Compound & Space group & Case & Functional & Remark & Result \\
\hline
Ho2Be2SiO7 & P-421m & holes & HSE06 hybrid DFT & The holes are so heavy that they may hop rather than move in bands, which the calculation assumes & Seebeck coefficient at 900 K and a carrier concentration of 1e+18 cm⁻³ 885 uV/K; Seebeck coefficient at 900 K and a carrier concentration of 1e+19 cm⁻³ 687 uV/K; Seebeck coefficient at 900 K and a carrier concentration of 1e+20 cm⁻³ 488 uV/K; Seebeck coefficient at 900 K and a carrier concentration of 1e+21 cm⁻³ 290 uV/K \\
hexagonal SnGaSr & P6$_3$/mmc & conduction electrons & r2SCAN + SOC & The undoped crystal's own electrons and holes change the coefficient by 10 μV/K or more up to 10²¹ per cm³ at 300 K, up to 10²¹ at 600 K and up to 10²¹ at 900 K, and the second set's often at heavier doping and lower temperature too. Those values hang on the overlap, and on giving electrons and holes the same relaxation time. r2SCAN can close a real gap. HSE06 gives these bands no gap & Seebeck coefficient at 900 K and a carrier concentration of 1e+18 cm⁻³ -35 uV/K; Seebeck coefficient at 900 K and a carrier concentration of 1e+19 cm⁻³ -35 uV/K; Seebeck coefficient at 900 K and a carrier concentration of 1e+20 cm⁻³ -37 uV/K; Seebeck coefficient at 900 K and a carrier concentration of 1e+21 cm⁻³ -44 uV/K \\
anorpiment (As2S3) & P-1 & holes & HSE06 + SOC & - & Seebeck coefficient at 900 K and a carrier concentration of 1e+18 cm⁻³ 667 uV/K; Seebeck coefficient at 900 K and a carrier concentration of 1e+19 cm⁻³ 469 uV/K; Seebeck coefficient at 900 K and a carrier concentration of 1e+20 cm⁻³ 274 uV/K; Seebeck coefficient at 900 K and a carrier concentration of 1e+21 cm⁻³ 100 uV/K \\
SrCaGeS4 & P21/m & holes & HSE06 + SOC & - & Seebeck coefficient at 900 K and a carrier concentration of 1e+18 cm⁻³ 687 uV/K; Seebeck coefficient at 900 K and a carrier concentration of 1e+19 cm⁻³ 489 uV/K; Seebeck coefficient at 900 K and a carrier concentration of 1e+20 cm⁻³ 292 uV/K; Seebeck coefficient at 900 K and a carrier concentration of 1e+21 cm⁻³ 105 uV/K \\
monoclinic Bi$_{10}$O$_{24}$Se$_3$ & C2 & p-type conduction & HSE06 + SOC & The holes are so heavy that they may hop rather than move in bands, which the calculation assumes & Seebeck coefficient at 900 K and a carrier concentration of 1e+18 cm⁻³ 798 uV/K; Seebeck coefficient at 900 K and a carrier concentration of 1e+19 cm⁻³ 600 uV/K; Seebeck coefficient at 900 K and a carrier concentration of 1e+20 cm⁻³ 401 uV/K; Seebeck coefficient at 900 K and a carrier concentration of 1e+21 cm⁻³ 203 uV/K \\
tetragonal Ta$_2$MgO$_6$ & P4$_2$/mnm & p-type conduction & HSE06 + SOC & - & Seebeck coefficient at 900 K and a carrier concentration of 1e+18 cm⁻³ 715 uV/K; Seebeck coefficient at 900 K and a carrier concentration of 1e+19 cm⁻³ 517 uV/K; Seebeck coefficient at 900 K and a carrier concentration of 1e+20 cm⁻³ 321 uV/K; Seebeck coefficient at 900 K and a carrier concentration of 1e+21 cm⁻³ 142 uV/K \\
tetragonal ordered Hf$_{0.75}$Zr$_{0.25}$O$_2$ & I$\bar{4}$2m & p-type conduction & r2SCAN + SOC & - & Seebeck coefficient at 900 K and a carrier concentration of 1e+18 cm⁻³ 906 uV/K; Seebeck coefficient at 900 K and a carrier concentration of 1e+19 cm⁻³ 708 uV/K; Seebeck coefficient at 900 K and a carrier concentration of 1e+20 cm⁻³ 510 uV/K; Seebeck coefficient at 900 K and a carrier concentration of 1e+21 cm⁻³ 312 uV/K \\
trigonal WAl$_2$Sr$_3$O$_9$ & P$\bar{3}$m1 & p-type conduction & r2SCAN + SOC & - & Seebeck coefficient at 900 K and a carrier concentration of 1e+18 cm⁻³ 828 uV/K; Seebeck coefficient at 900 K and a carrier concentration of 1e+19 cm⁻³ 630 uV/K; Seebeck coefficient at 900 K and a carrier concentration of 1e+20 cm⁻³ 433 uV/K; Seebeck coefficient at 900 K and a carrier concentration of 1e+21 cm⁻³ 244 uV/K \\
Sr5Bi2Te2S6 & P-3m1 & holes & r2SCAN + SOC & The undoped crystal's own electrons and holes change the coefficient by 10 μV/K or more up to 10¹⁸ per cm³ at 600 K and up to 10¹⁹ at 900 K, and the second set's often at heavier doping and lower temperature too. Those values, of which some even have their sign reversed, hang on the gap, and on giving electrons and holes the same relaxation time. r2SCAN usually makes a gap too narrow. HSE06 gives these bands a gap of 0.61 eV & Seebeck coefficient at 900 K and a carrier concentration of 1e+18 cm⁻³ -130 uV/K; Seebeck coefficient at 900 K and a carrier concentration of 1e+19 cm⁻³ 245 uV/K; Seebeck coefficient at 900 K and a carrier concentration of 1e+20 cm⁻³ 140 uV/K; Seebeck coefficient at 900 K and a carrier concentration of 1e+21 cm⁻³ 65 uV/K \\
monoclinic ordered Mg$_{0.5}$Hg$_{0.5}$S & Cm & conduction electrons & HSE06 + SOC & - & Seebeck coefficient at 900 K and a carrier concentration of 1e+18 cm⁻³ -442 uV/K; Seebeck coefficient at 900 K and a carrier concentration of 1e+19 cm⁻³ -249 uV/K; Seebeck coefficient at 900 K and a carrier concentration of 1e+20 cm⁻³ -95 uV/K \\
Ga3BN4 & Cm & holes & HSE06 + SOC & - & Seebeck coefficient at 900 K and a carrier concentration of 1e+18 cm⁻³ 680 uV/K; Seebeck coefficient at 900 K and a carrier concentration of 1e+19 cm⁻³ 482 uV/K; Seebeck coefficient at 900 K and a carrier concentration of 1e+20 cm⁻³ 293 uV/K; Seebeck coefficient at 900 K and a carrier concentration of 1e+21 cm⁻³ 156 uV/K \\
cubic AgBa$_4$Sb$_3$O$_{12}$ & Im$\bar{3}$m & conduction electrons & HSE06 + SOC & - & Seebeck coefficient at 900 K and a carrier concentration of 1e+18 cm⁻³ -468 uV/K; Seebeck coefficient at 900 K and a carrier concentration of 1e+19 cm⁻³ -274 uV/K; Seebeck coefficient at 900 K and a carrier concentration of 1e+20 cm⁻³ -108 uV/K \\
trigonal V$_2$HfBaO$_8$ & P$\bar{3}$m1 & conduction electrons & HSE06 + SOC & - & Seebeck coefficient at 900 K and a carrier concentration of 1e+18 cm⁻³ -739 uV/K; Seebeck coefficient at 900 K and a carrier concentration of 1e+19 cm⁻³ -541 uV/K; Seebeck coefficient at 900 K and a carrier concentration of 1e+20 cm⁻³ -345 uV/K; Seebeck coefficient at 900 K and a carrier concentration of 1e+21 cm⁻³ -166 uV/K \\
monoclinic Sn$_2$OF$_5$ & C2/m & p-type conduction & HSE06 + SOC & - & Seebeck coefficient at 900 K and a carrier concentration of 1e+18 cm⁻³ 782 uV/K; Seebeck coefficient at 900 K and a carrier concentration of 1e+19 cm⁻³ 584 uV/K; Seebeck coefficient at 900 K and a carrier concentration of 1e+20 cm⁻³ 385 uV/K; Seebeck coefficient at 900 K and a carrier concentration of 1e+21 cm⁻³ 182 uV/K \\
GeAs2O7 & P-1 & holes & HSE06 + SOC & The holes are so heavy that they may hop rather than move in bands, which the calculation assumes & Seebeck coefficient at 900 K and a carrier concentration of 1e+18 cm⁻³ 809 uV/K; Seebeck coefficient at 900 K and a carrier concentration of 1e+19 cm⁻³ 610 uV/K; Seebeck coefficient at 900 K and a carrier concentration of 1e+20 cm⁻³ 412 uV/K; Seebeck coefficient at 900 K and a carrier concentration of 1e+21 cm⁻³ 213 uV/K \\
Ba6SrZr(BO3)6 & R-3 & electrons & HSE06 + SOC & The electrons are so heavy that they may hop rather than move in bands, which the calculation assumes & Seebeck coefficient at 900 K and a carrier concentration of 1e+18 cm⁻³ -813 uV/K; Seebeck coefficient at 900 K and a carrier concentration of 1e+19 cm⁻³ -615 uV/K; Seebeck coefficient at 900 K and a carrier concentration of 1e+20 cm⁻³ -416 uV/K; Seebeck coefficient at 900 K and a carrier concentration of 1e+21 cm⁻³ -214 uV/K \\
triclinic C$_8$HCsN$_4$O$_2$ & P$\bar{1}$ & conduction electrons & HSE06 + SOC & The electrons are so heavy that they may hop rather than move in bands, which the calculation assumes & Seebeck coefficient at 900 K and a carrier concentration of 1e+18 cm⁻³ -787 uV/K; Seebeck coefficient at 900 K and a carrier concentration of 1e+19 cm⁻³ -588 uV/K; Seebeck coefficient at 900 K and a carrier concentration of 1e+20 cm⁻³ -390 uV/K; Seebeck coefficient at 900 K and a carrier concentration of 1e+21 cm⁻³ -188 uV/K \\
orthorhombic CdCu$_2$GeSe$_2$S$_2$ & Fmm2 & conduction electrons & HSE06 + SOC & - & Seebeck coefficient at 900 K and a carrier concentration of 1e+18 cm⁻³ -404 uV/K; Seebeck coefficient at 900 K and a carrier concentration of 1e+19 cm⁻³ -218 uV/K; Seebeck coefficient at 900 K and a carrier concentration of 1e+20 cm⁻³ -102 uV/K \\
CdGa4As4Se & R3m & electrons & r2SCAN + SOC & - & Seebeck coefficient at 900 K and a carrier concentration of 1e+18 cm⁻³ -280 uV/K; Seebeck coefficient at 900 K and a carrier concentration of 1e+19 cm⁻³ -137 uV/K \\
orthorhombic AgB$_3$O$_5$ & Pna2$_1$ & conduction electrons & HSE06 + SOC & - & Seebeck coefficient at 900 K and a carrier concentration of 1e+18 cm⁻³ -634 uV/K; Seebeck coefficient at 900 K and a carrier concentration of 1e+19 cm⁻³ -436 uV/K; Seebeck coefficient at 900 K and a carrier concentration of 1e+20 cm⁻³ -244 uV/K; Seebeck coefficient at 900 K and a carrier concentration of 1e+21 cm⁻³ -92 uV/K \\
monoclinic HgCu$_2$SiSe$_2$S$_2$ & C2 & p-type conduction & r2SCAN + SOC & The undoped crystal's own electrons and holes change the coefficient by 10 μV/K or more up to 10¹⁸ per cm³ at 600 K and up to 10¹⁹ at 900 K, and the second set's often at heavier doping and lower temperature too. Those values, of which some even have their sign reversed, hang on the gap, and on giving electrons and holes the same relaxation time. r2SCAN usually makes a gap too narrow. HSE06 gives these bands a gap of 1.19 eV & Seebeck coefficient at 900 K and a carrier concentration of 1e+18 cm⁻³ -151 uV/K; Seebeck coefficient at 900 K and a carrier concentration of 1e+19 cm⁻³ 181 uV/K; Seebeck coefficient at 900 K and a carrier concentration of 1e+20 cm⁻³ 371 uV/K; Seebeck coefficient at 900 K and a carrier concentration of 1e+21 cm⁻³ 198 uV/K \\
tetragonal CdHg$_2$MgS$_4$ & I$\bar{4}$2m & conduction electrons & HSE06 + SOC & - & Seebeck coefficient at 900 K and a carrier concentration of 1e+18 cm⁻³ -412 uV/K; Seebeck coefficient at 900 K and a carrier concentration of 1e+19 cm⁻³ -222 uV/K; Seebeck coefficient at 900 K and a carrier concentration of 1e+20 cm⁻³ -80 uV/K \\
Ba2Ca2P2Se & I4/mmm & holes & r2SCAN + SOC & The undoped crystal's own electrons and holes change the coefficient by 10 μV/K or more up to 10¹⁸ per cm³ at 600 K and up to 10¹⁹ at 900 K, and the second set's often at heavier doping and lower temperature too. Those values, of which some even have their sign reversed, hang on the gap, and on giving electrons and holes the same relaxation time. r2SCAN usually makes a gap too narrow. HSE06 gives these bands a gap of 1.00 eV & Seebeck coefficient at 900 K and a carrier concentration of 1e+18 cm⁻³ -50 uV/K; Seebeck coefficient at 900 K and a carrier concentration of 1e+19 cm⁻³ 397 uV/K; Seebeck coefficient at 900 K and a carrier concentration of 1e+20 cm⁻³ 280 uV/K; Seebeck coefficient at 900 K and a carrier concentration of 1e+21 cm⁻³ 114 uV/K \\
orthorhombic SnCuAsS$_4$ & Imma & p-type conduction & r2SCAN + SOC & The undoped crystal's own electrons and holes change the coefficient by 10 μV/K or more up to 10¹⁸ per cm³ at 300 K, up to 10¹⁹ at 600 K and up to 10²⁰ at 900 K, and the second set's often at heavier doping and lower temperature too. Those values, of which some even have their sign reversed, hang on the gap, and on giving electrons and holes the same relaxation time. r2SCAN usually makes a gap too narrow. HSE06 gives these bands a gap of 0.66 eV & Seebeck coefficient at 900 K and a carrier concentration of 1e+18 cm⁻³ -87 uV/K; Seebeck coefficient at 900 K and a carrier concentration of 1e+19 cm⁻³ -50 uV/K; Seebeck coefficient at 900 K and a carrier concentration of 1e+20 cm⁻³ 216 uV/K; Seebeck coefficient at 900 K and a carrier concentration of 1e+21 cm⁻³ 159 uV/K \\
orthorhombic ZrCuCsSe$_3$ & Cmcm & p-type conduction & HSE06 + SOC & - & Seebeck coefficient at 900 K and a carrier concentration of 1e+18 cm⁻³ 457 uV/K; Seebeck coefficient at 900 K and a carrier concentration of 1e+19 cm⁻³ 384 uV/K; Seebeck coefficient at 900 K and a carrier concentration of 1e+20 cm⁻³ 196 uV/K; Seebeck coefficient at 900 K and a carrier concentration of 1e+21 cm⁻³ 65 uV/K \\
tetragonal LiGeBO$_4$ & I$\bar{4}$ & conduction electrons & HSE06 + SOC & - & Seebeck coefficient at 900 K and a carrier concentration of 1e+18 cm⁻³ -567 uV/K; Seebeck coefficient at 900 K and a carrier concentration of 1e+19 cm⁻³ -370 uV/K; Seebeck coefficient at 900 K and a carrier concentration of 1e+20 cm⁻³ -184 uV/K \\
monoclinic ordered GeSe$_{0.25}$S$_{0.75}$ & Pm & p-type conduction & r2SCAN + SOC & The undoped crystal's own electrons and holes change the coefficient by 10 μV/K or more up to 10¹⁹ per cm³ at 900 K, and the second set's often at heavier doping and lower temperature too. Those values hang on the gap, and on giving electrons and holes the same relaxation time. r2SCAN usually makes a gap too narrow. HSE06 gives these bands a gap of 1.05 eV & Seebeck coefficient at 900 K and a carrier concentration of 1e+18 cm⁻³ 268 uV/K; Seebeck coefficient at 900 K and a carrier concentration of 1e+19 cm⁻³ 498 uV/K; Seebeck coefficient at 900 K and a carrier concentration of 1e+20 cm⁻³ 318 uV/K; Seebeck coefficient at 900 K and a carrier concentration of 1e+21 cm⁻³ 144 uV/K \\
orthorhombic Sr$_4$SbNTe & Cmcm & p-type conduction & HSE06 + SOC & - & Seebeck coefficient at 900 K and a carrier concentration of 1e+18 cm⁻³ 611 uV/K; Seebeck coefficient at 900 K and a carrier concentration of 1e+19 cm⁻³ 420 uV/K; Seebeck coefficient at 900 K and a carrier concentration of 1e+20 cm⁻³ 235 uV/K; Seebeck coefficient at 900 K and a carrier concentration of 1e+21 cm⁻³ 95 uV/K \\
cubic Na$_3$Sb & - & conduction electrons & r2SCAN + SOC & The undoped crystal's own electrons and holes change the coefficient by 10 μV/K or more up to 10¹⁸ per cm³ at 900 K, and the second set's often at heavier doping and lower temperature too. Those values hang on the gap, and on giving electrons and holes the same relaxation time. r2SCAN usually makes a gap too narrow. HSE06 gives these bands a gap of 0.96 eV & Seebeck coefficient at 900 K and a carrier concentration of 1e+18 cm⁻³ -567 uV/K; Seebeck coefficient at 900 K and a carrier concentration of 1e+19 cm⁻³ -386 uV/K; Seebeck coefficient at 900 K and a carrier concentration of 1e+20 cm⁻³ -199 uV/K; Seebeck coefficient at 900 K and a carrier concentration of 1e+21 cm⁻³ -71 uV/K \\
hexagonal Sn$_3$Mg$_2$O$_8$ & P6$_3$mc & conduction electrons & r2SCAN + SOC & - & Seebeck coefficient at 900 K and a carrier concentration of 1e+18 cm⁻³ -486 uV/K; Seebeck coefficient at 900 K and a carrier concentration of 1e+19 cm⁻³ -291 uV/K; Seebeck coefficient at 900 K and a carrier concentration of 1e+20 cm⁻³ -120 uV/K \\
NaLiS & P4/nmm & holes & r2SCAN + SOC & - & Seebeck coefficient at 900 K and a carrier concentration of 1e+18 cm⁻³ 808 uV/K; Seebeck coefficient at 900 K and a carrier concentration of 1e+19 cm⁻³ 610 uV/K; Seebeck coefficient at 900 K and a carrier concentration of 1e+20 cm⁻³ 412 uV/K; Seebeck coefficient at 900 K and a carrier concentration of 1e+21 cm⁻³ 218 uV/K \\
rhombohedral ZrCaO$_3$ & R3c & conduction electrons & HSE06 + SOC & - & Seebeck coefficient at 900 K and a carrier concentration of 1e+18 cm⁻³ -807 uV/K; Seebeck coefficient at 900 K and a carrier concentration of 1e+19 cm⁻³ -609 uV/K; Seebeck coefficient at 900 K and a carrier concentration of 1e+20 cm⁻³ -411 uV/K; Seebeck coefficient at 900 K and a carrier concentration of 1e+21 cm⁻³ -223 uV/K \\